Computed values

[DFT-PBEsol] Cs5CuSb2 (No. 166): me* = 0.20 m0